First-principles data

amorphous 84.4SiO₂-9.2P₂O₅-6.4B₂O₃ (mol%) by r2SCAN+rVV10 (remark: a learned potential made the glass; this method failed its lab check; its conductivities tend to be low) → Allen-Feldman thermal conductivity (100 K) 0.412 W/(m K), Allen-Feldman thermal conductivity (150 K) 0.567 W/(m K), Allen-Feldman thermal conductivity (200 K) 0.678 W/(m K), Allen-Feldman thermal conductivity (250 K) 0.759 W/(m K), Allen-Feldman thermal conductivity (400 K) 0.909 W/(m K), Allen-Feldman thermal conductivity (500 K) 0.965 W/(m K)
amorphous Co88P12 by DFT-r2SCAN (remark: a learned potential made the glass; some cells are partly ordered) → harmonic heat capacity (500 K) 0.434 J/(g K), harmonic heat capacity (600 K) 0.438 J/(g K)
amorphous 73.4TiO₂-26.6Ta₂O₅ (mol%) by r2SCAN+rVV10 (remark: a learned potential made the glass) → mean Born charge (O) -2.61 e, mean Born charge (Ta) 6.51 e, mean Born charge (Ti) 5.18 e
amorphous Si₀.₆₈B₀.₁₇Al₀.₀₉Ba₀.₀₆O₁.₂₉₄N₀.₃₄₄ by r2SCAN+rVV10 (remark: a learned potential made the glass) → mean Born charge (Al) 2.63 e, mean Born charge (B) 2.04 e, mean Born charge (Ba) 2.64 e, mean Born charge (N) -1.98 e, mean Born charge (O) -1.71 e, mean Born charge (Si) 3.18 e
amorphous Ge50Se30Te20 by r2SCAN+rVV10 (remark: a learned potential made the glass) → density 5.037 g/cm³, Young's modulus 28.986 GPa, mean coordination 2.993, mean bond length 2.559 Å, formation energy -0.042 eV/atom
amorphous Si₀.₆₃Al₀.₃₇O₀.₉₆₅N₀.₅₆₇ by r2SCAN+rVV10 (remark: a learned potential made the glass) → harmonic heat capacity (100 K) 0.209 J/(g K), harmonic heat capacity (150 K) 0.369 J/(g K), harmonic heat capacity (200 K) 0.512 J/(g K), harmonic heat capacity (250 K) 0.633 J/(g K), harmonic heat capacity (300 K) 0.734 J/(g K), harmonic heat capacity (400 K) 0.883 J/(g K)
amorphous Si₄₂N₃₂H₂₆ (2.024 g/cm3) by r2SCAN+rVV10 (remark: a learned potential made the glass) → electronic dielectric constant 4.72, static dielectric constant 7.48
amorphous Si₀.₈₇Sr₀.₁₃O₀.₄₆₂N₀.₉₃₉ by r2SCAN+rVV10 (remark: a learned potential made the glass) → Cahill-Pohl minimum thermal conductivity at 300 K 1.3 W/(m K), Cahill-Pohl minimum thermal conductivity at high temperature 1.7 W/(m K), longitudinal speed of sound 7.52 km/s, transverse speed of sound 4.30 km/s